crystal; system; method; remark; result
dimerized Si(100) (2×1) with a single F chemisorbed on every dimer atom; one impact of a neutral 50 eV Ar atom, incident along the normal, on a line that passes 1.31 Å from Si 2.5 Å below the top and 0.63 Å from Si 3.9 Å below the top, slab at 0 K; r2SCAN molecular dynamics; one trajectory, not a mean; "kinetic energy of the retained atoms at the end of the 560 fs run 5.84 eV; ΔE_pot(t_end = 560 fs) 12.29 eV; dissipated energy E_diss from damping that mimics the surrounding solid (end of run, 560 fs) 32.11 eV"
bare m-HfO2(-111) surface; one impact of a neutral 5 eV F atom, incident along the normal, aimed at a point 0.1 Å from the highest Hf atom, on a line that passes 1.69 Å from O at the top and 0.10 Å from Hf 0.9 Å below the top, slab at 0 K; r2SCAN molecular dynamics; "the total energy wasn't well conserved; one trajectory, not a mean"; "kinetic energy of the retained atoms at the end of the 142 fs run 1.63 eV; ΔE_pot(t_end = 142 fs) 1.89 eV; dissipated energy E_diss from damping that mimics the surrounding solid (end of run, 142 fs) 0.12 eV"
uncovered W(100) substrate; one impact of a neutral 8 eV He atom, incident along the normal, on a line that passes 0.53 Å from W at the top and 1.73 Å from W 1.5 Å below the top, slab at 0 K; r2SCAN molecular dynamics; one trajectory, not a mean; "kinetic energy of the retained atoms at the end of the 100 fs run 0.16 eV; ΔE_pot(t_end = 100 fs) 0.30 eV; dissipated energy E_diss from damping that mimics the surrounding solid (end of run, 100 fs) 0.01 eV"
rearranged form of amorphous SiO2 with F; one impact of a neutral 15 eV Ar atom, incident along the normal, aimed at a point 0.1 Å from the highest Si atom, on a line that passes 0.89 Å from F 0.8 Å above the top and 0.10 Å from Si 0.4 Å below the top, slab at 0 K; r2SCAN molecular dynamics; "the total energy wasn't well conserved; one trajectory, not a mean; a learned potential made the glass"; "kinetic energy of the retained atoms at the end of the 310 fs run 5.55 eV; ΔE_pot(t_end = 310 fs) 5.24 eV; dissipated energy E_diss from damping that mimics the surrounding solid (end of run, 310 fs) 2.95 eV"
uncovered Pt(111) substrate; one impact of a neutral 4 eV Xe atom, incident at 45° from the normal, on a line that passes 0.97 Å from Pt at the top and 1.34 Å from Pt at the top, slab at 0 K; r2SCAN molecular dynamics; one trajectory, not a mean; "kinetic energy of the retained atoms at the end of the 455 fs run 0.44 eV; ΔE_pot(t_end = 455 fs) 0.70 eV; dissipated energy E_diss from damping that mimics the surrounding solid (end of run, 455 fs) 0.33 eV"
monolayer MoS2; one impact of a neutral 25 eV Ar atom, incident along the normal, on a line that passes 1.44 Å from S at the top and 1.89 Å from S at the top, slab at 0 K; r2SCAN molecular dynamics; one trajectory, not a mean; "kinetic energy of the retained atoms at the end of the 687 fs run 6.58 eV; ΔE_pot(t_end = 687 fs) 6.61 eV; dissipated energy E_diss from damping that mimics the surrounding solid (end of run, 687 fs) 4.48 eV"
bare Cu(111); one impact of a neutral 5 eV F atom, incident along the normal, aimed at a point 0.1 Å from the highest Cu atom, on a line that passes 0.10 Å from Cu at the top and 1.36 Å from Cu 2.1 Å below the top, slab at 0 K; r2SCAN molecular dynamics; "the total energy wasn't well conserved; an atom too slow to escape was removed all the same; one trajectory, not a mean"; "kinetic energy of the retained atoms at the end of the 131 fs run 1.91 eV; ΔE_pot(t_end = 131 fs) 2.77 eV; dissipated energy E_diss from damping that mimics the surrounding solid (end of run, 131 fs) 0.06 eV"
clean MgO(100); one impact of a neutral 35 eV Ar atom, incident along the normal, on a line that passes 1.09 Å from O at the top and 1.11 Å from Mg at the top, slab at 0 K; r2SCAN molecular dynamics; "the total energy wasn't well conserved; one trajectory, not a mean"; "kinetic energy of the retained atoms at the end of the 260 fs run 9.69 eV; ΔE_pot(t_end = 260 fs) 11.11 eV; dissipated energy E_diss from damping that mimics the surrounding solid (end of run, 260 fs) 7.91 eV"
(0001) graphite surface; one impact of a neutral 5 eV Ar atom, incident at 45° from the normal, on a line that passes 2.00 Å from C at the top and 1.01 Å from C at the top, slab at 0 K; r2SCAN molecular dynamics; "the total energy wasn't well conserved; one trajectory, not a mean"; "kinetic energy of the retained atoms at the end of the 224 fs run 1.25 eV; ΔE_pot(t_end = 224 fs) 0.59 eV; dissipated energy E_diss from damping that mimics the surrounding solid (end of run, 224 fs) 0.49 eV"